DFT results

Compound; Symmetry; Case; Theory; Remark; Log10 of the permeability in atoms/(m s) (100 °C); Log10 of the permeability in atoms/(m s) (400 °C); Log10 of the permeability in atoms/(m s) (800 °C)
ZrSi2; Cmcm; F migration by the interstitial mechanism, in the fastest direction, along [100], under 1 bar each of HF and H2, as if the solution stayed dilute and no compound formed; PBEsol + harmonic transition-state theory on rescaled r2SCAN geometries and vibrations; not checked against measurements; -18.6; -2.3; 5.3
Ti3SiC2; P6_3/mmc, No. 194; O_i diffusion, O on the C site with that C atom displaced, fastest direction, in the (001) plane, 1 bar O2, dilute limit, no compound formation; r2SCAN + harmonic transition-state theory; "not checked against measurements; the lowest interstitial has a host atom off its site, which may take a high barrier to reach; reaching this path from the most stable site may cost more; beyond the dilute limit, so only a formal value"; 38.4; 29.2; 25.0
CoSi; P2_13, No. 198; B_i diffusion, p(B2H6) = p(H2) = 1 bar, assuming a dilute solution and no compound formation; r2SCAN + harmonic transition-state theory; not checked against measurements; -33.1; -5.9; 6.8
TiB2; P6/mmm, No. 191; N_i diffusion, parallel to [001] (fastest direction), N2 pressure of 1 bar, dilute-solution approximation, ignoring compound precipitation; r2SCAN+rVV10 + harmonic transition-state theory on rescaled r2SCAN geometries and vibrations; "not checked against measurements; one hop wasn't confirmed by a DFT saddle, so a barrier may be higher; reaching this path from the most stable site may cost more"; -49.4; -19.5; -5.6
HfB2; P6/mmm, No. 191; O_i diffusion, parallel to [001] (fastest direction), O2 pressure of 1 bar, dilute-solution approximation, ignoring compound precipitation; RPBE + harmonic transition-state theory on rescaled r2SCAN geometries and vibrations; not checked against measurements; -26.3; -6.5; 2.7